DFT results

Q: What does PBEsol give for monoclinic C4 Hf1 Si4 Sn1 in Cm, #8 ((001) plane strained biaxially by -3%)?
A: The strain energy is 22.90 meV atom⁻¹ and the mean in-plane stress (negative in compression) is -9.170 GPa.

Q: What does PBEsol give for an atomically thin sheet of F1 I1 Pb1?
A: The conduction-band effective mass is 0.29 m0.

Q: What does HSE06 give for CaCoNiGe2 in I-4m2 (-1% biaxial strain in the (001) plane)?
A: The electronic DOS in a window of about ±0.2 eV centered on the Fermi energy is 0.375 states/eV per atom, the spin polarization P close to the Fermi level is 5.91 % and the maximum spin magnetic moment on a single atom is 1.593 Bohr magnetons.

Q: What does SCAN give for rhombohedral Mg2 O6 Pb1 Zr1 in R3, #146 (+3% (0001) biaxial strain, out-of-plane dimension fixed)?
A: The strain energy is 23.73 meV atom⁻¹ and the mean in-plane stress (negative in compression) is 10.52 GPa.

Task: estimate the r²SCAN result for CrWPt6 in P-6m2.
Answer: elastic constant C$_{33}$ 392.5 GPa, elastic constant C$_{44}$ 62.15 GPa, maximum spin magnetic moment on a single atom 3.372 Bohr magnetons, polycrystalline Poisson's ratio ν (Hill average) 0.351, polycrystalline longitudinal elastic wave velocity v$_{l}$ 4.468 km/s and transverse acoustic velocity v$_{T}$ in polycrystalline form 2.140 km/s

Q: What does PBEsol give for rhombohedral Na1 S4 U1 in R$\bar{3}$m, #166?
A: The crystallographic density D$_{x}$ is 4.911 g/cm³, the avg. NN distance r$_{NN}$ is 2.594 angstrom, the unit cell dimension a is 4.715 angstrom, the c lattice constant is 20.51 angstrom and the avg. 1NN shell distance (S site) is 2.678 angstrom.

Task: estimate the PET-OMAD-S+D3(BJ) (machine-learned potential) result for P4SeO7 in P-1 (at 6 GPa).
Answer: volume per atom 12.1 Å^3/atom

Q: What does PBEsol give for rhombohedral sodium trichloride (NaCl$_{3}$) in R$\bar{3}$m, #166 (+1% [1$\bar{1}$00] uniaxial strain) (remark: doubtful)?
A: The unit cell dimension a is 4.392 angstrom and the c lattice constant is 21.19 angstrom.

Q: What does rev-vdW-DF2 give for triclinic F12 P2 Pd1 in P$\bar{1}$, #2 (with the lattice vectors of PdAs$_{2}$F$_{12}$) (remark: doubtful)?
A: The conduction-band effective mass is 5.25 m0.

Task: estimate the r²SCAN result for In3BN4 in P-6m2.
Answer: volume per atom 13.5 Å^3/atom

Q: What does rVV10 give for trigonal As1 Ga5 N7 Sb3 in P3m1, #156?
A: The electronic DOS in a window of about ±0.4 eV centered on the Fermi energy is 0.306 states/eV per atom.

Q: What does LDA give for tetragonal La4 O1 Tl2 in I4/mmm, #139?
A: The formation energy is -1.17 eV/atom.

Task: estimate the HSE06 result for rhombohedral Au1 Ca2 I1 O2 in R$\bar{3}$m, #166 ((10$\bar{1}$0) plane strained biaxially by -0.75%).
Answer: calculated E$_{g}$ 2.80 eV

Task: estimate the HSE06 result for BaPd5 in F-43m.
Answer: electronic DOS in a window of about ±0.2 eV centered on the Fermi energy 0.622 states/eV per atom

Q: What does HSE06+D3(BJ) give for C10H24P2O4 in C2/m (+1% uniaxial strain along [001])?
A: The conduction-band effective mass is 1.83 m0.

Q: What does MS-B86bl give for monoclinic Bi4 Cr1 Te7 in C2/m, #12?
A: The electronic DOS in a window of about ±0.4 eV centered on the Fermi energy is 0.251 states/eV per atom, the spin polarization P close to the Fermi level is 56.80 % and the maximum spin magnetic moment on a single atom is 3.652 Bohr magnetons.